Computed values

Q: What does PBEsol give for MoS3 in Imma?
A: The density is 4.291 g/cm3, the mean nearest-neighbor separation is 2.230 Å, the unit-cell edge length a is 6.793 Å, the lattice parameter b is 7.999 Å, the lattice constant c is 5.474 Å and the mean distance between the S site and its first-shell neighbors is 2.230 Å.